Calculated properties

| Crystal | Space group | Theory | ħω_p [eV] | rms Fermi velocity ⟨v_F²⟩^(1/2) [×10⁵ m/s] | λ × ρ0 [×10⁻¹⁶ Ω m²] | Lowest free-carrier plasma energy [eV] | Highest plasma frequency ωp in any direction [eV] | Product of resistivity and electron mean free path along the most favourable axis [×10⁻¹⁶ Ω m²] |
|---|---|---|---|---|---|---|---|---|
| La2Au3Al | Fmmm | r2SCAN | 3.75 | 4.03 | 15.8 | 3.68 | 3.78 | 14.4 |